Computed values

Calculations on a surface Si atom (bonded to 3 Si, and to Cl and W of the adsorbate; 0.6 Å below the adsorbate-free surface's top heavy atom; one of 2 alike) beside reacted WCl5 (split into Cl3W (on Si) and 2 × Cl (on Si)) on bare Si(100), with buckled dimers (p(2×2)) (coverage 0.85 per nm²) with PBEsol ΔSCF on r²SCAN+rVV10 geometries (remark: its lab check passed, but had no case like this; other products may be lower) yield a Si 2p3/2 core ionization energy (relative to the vacuum level of the surface with no adsorbate, calibrated using one experimental peak) of 105.15 eV and a Si 2p3/2 relative binding energy (substrate line set to zero) of 0.81 eV.
Calculations on a surface Si atom (bonded to 3 O, and to O of the adsorbate; 3.3 Å below the adsorbate-free surface's top heavy atom) beside adsorbed atomic O on a-SiO₂ with F coverage of 4.1 nm⁻² (coverage 0.69 per nm²) with PBEsol ΔSCF on r²SCAN+rVV10 geometries (remark: its lab check passed, but had no case like this; one small patch, and a learned potential made the glass; the surface is metastable, as it has a lower form; a bond of the surface opens) yield a Si 2p3/2 core ionization energy (relative to the vacuum level of the surface with no adsorbate, calibrated using one experimental peak) of 109.07 eV and a Si 2p3/2 relative binding energy (substrate line set to zero) of -0.18 eV.